Computed values

compound & space group & system & theory & remark & weak-field ordinary Hall coefficient at 295 K with the magnetic field along the a axis [×10⁻¹⁰ m³/C] & normal Hall coefficient at 295 K in a weak magnetic field parallel to c (negative for n-type conduction) [×10⁻¹⁰ m³/C] & directional mean of the ordinary Hall coefficient for ω$_{cτ}$ ≪ 1 at 295 K (R$_H$ < 0 for electrons) [×10⁻¹⁰ m³/C] \\
\hline
HfI3 & P63/mcm & r2SCAN structure & r2SCAN with spin–orbit coupling + Boltzmann transport with a constant mean free path & the same calculation in r2SCAN missed its lab check; without dispersion, so weakly bound layers or chains may lie too far apart; so anisotropic that a polycrystal's value can lie far from the mean & -22.2 & -259 & -101 \\